First-principles data

crystal & space group & system & method & remark & lowest plasmon energy ħω_p (highest-conductivity or averaged polarization) [eV] \\
\hline
PdCu4Cd4In & R3m & - & r2SCAN, for the best-conducting or the mean polarisation & - & 10.66 \\
Y$_3$S$_3$Cl & Pm$\bar{3}$m & - & r2SCAN, for the best-conducting or the mean polarisation & - & 1.92 \\
delta′-LiAl3 & Pm-3m & - & r2SCAN, for the best-conducting or the mean polarisation & - & 14.81 \\
Li4Au2InSn & P-4m2 & - & r2SCAN, for the best-conducting or the mean polarisation & - & 2.63 \\
Ca2Sc4O7 & P-1 & - & r2SCAN, for the best-conducting or the mean polarisation & - & 2.18 \\
CsCl-type MgTl & - & - & r2SCAN, for the best-conducting or the mean polarisation & - & 2.22 \\
NaAl$_4$W$_3$Re$_4$O$_{27}$ & Pmc2$_1$ & wavelength: 633, thickness: 10 & r2SCAN, for the best-conducting or the mean polarisation & - & 1.84 \\
K$_2$TlW$_2$Mo$_2$O$_{12}$ & P$\bar{4}$m2 & - & r2SCAN, for the best-conducting or the mean polarisation & - & 1.85 \\
BaRe2O6 & Pbam & - & r2SCAN, for the best-conducting or the mean polarisation & - & 2.58 \\
Ga-Bi compound Ga$_3$Bi & Pbcm & - & r2SCAN+rVV10, for the best-conducting or the mean polarisation & - & 13.81 \\
Mg$_6$GeAsN$_2$ & Fm$\bar{3}$m & - & r2SCAN, for the best-conducting or the mean polarisation & above a zero of ε1 at 1.14 eV that is too damped to count & 15.49 \\
CsLaCuTe3 & Cmcm & - & r2SCAN, for the best-conducting or the mean polarisation & - & 1.30 \\
ZrN (zirconium nitride) & P6$_3$/mmc & - & r2SCAN+rVV10, for the best-conducting or the mean polarisation & above a zero of ε1 at 2.47 eV that is too damped to count & 14.22 \\
Mg-Pd-Sn compound Mg$_8$Pd$_9$Sn$_8$ & F$\bar{4}$3m & - & r2SCAN, for the best-conducting or the mean polarisation & - & 2.71 \\
CaHf$_3$S$_6$ (calcium hafnium sulfide) & C2/m & wavelength: 633, thickness: 10 & PBEsol, for the best-conducting or the mean polarisation & - & 1.56 \\
rock-salt YTe & - & - & r2SCAN, for the best-conducting or the mean polarisation & above a zero of ε1 at 2.34 eV that is too damped to count & 16.00 \\
Ti$_{10}$O$_{13}$N$_3$ & Cm & - & r2SCAN, for the best-conducting or the mean polarisation & - & 1.89 \\
Mg-Pd-Ag compound Mg$_2$PdAg & Fm$\bar{3}$m & - & r2SCAN, for the best-conducting or the mean polarisation & - & 7.77 \\
IrTe2 & P-3m1 & wavelength: 633, thickness: 10 & r2SCAN+D4, for the best-conducting or the mean polarisation & above a zero of ε1 at 1.95 eV that is too damped to count & 8.71 \\
Hf$_5$Te$_4$ (hafnium telluride) & I4/m & - & r2SCAN, for the best-conducting or the mean polarisation & above a zero of ε1 at 2.01 eV that is too damped to count & 18.78 \\
CaPtSi (calcium platinum silicide) & P2$_1$3 & - & r2SCAN, for the best-conducting or the mean polarisation & above a zero of ε1 at 0.50 eV that is too damped to count & 13.37 \\
Cu9Al3Sn & P-43m & - & r2SCAN, for the best-conducting or the mean polarisation & - & 15.27 \\
Sc$_4$TaN$_5$ (scandium tantalum nitride) & I4/m & - & r2SCAN, for the best-conducting or the mean polarisation & - & 2.14 \\
Li-Cu-Zn compound Li$_2$Cu$_5$Zn$_5$ & Pmm2 & - & r2SCAN, for the best-conducting or the mean polarisation & - & 13.05 \\
CsNdCuTe$_3$ (cesium neodymium copper telluride) & R3m & - & r2SCAN, for the best-conducting or the mean polarisation & - & 1.15 \\
Zr-Ir compound Zr$_2$Ir & I4/mcm & - & r2SCAN, for the best-conducting or the mean polarisation & above a zero of ε1 at 0.44 eV that is too damped to count & 15.55 \\
Y$_5$ZrN$_4$F$_4$ & R$\bar{3}$m & - & r2SCAN+D4, for the best-conducting or the mean polarisation & - & 2.74 \\
RuIr$_3$O$_8$ (ruthenium iridium oxide) & Immm & - & r2SCAN, for the best-conducting or the mean polarisation & above a zero of ε1 at 1.93 eV that is too damped to count & 8.66 \\
SrBiTi$_2$O$_6$ (strontium bismuth titanium oxide) & Fm$\bar{3}$m & - & r2SCAN, for the best-conducting or the mean polarisation & - & 1.66 \\
purple plague (AuAl$_2$) & - & - & r2SCAN, for the best-conducting or the mean polarisation & - & 2.23 \\
Al$_3$CrZr$_{24}$N$_{32}$ (aluminum chromium zirconium nitride) & P$\bar{3}$m1 & - & r2SCAN, for the best-conducting or the mean polarisation & above a zero of ε1 at 0.77 eV that is too damped to count & 14.69 \\
In$_2$TaW$_3$O$_{12}$ (indium tantalum tungsten oxide) & Pn$\bar{3}$m & - & r2SCAN+rVV10, for the best-conducting or the mean polarisation & above a zero of ε1 at 1.74 eV that is too damped to count & 6.91 \\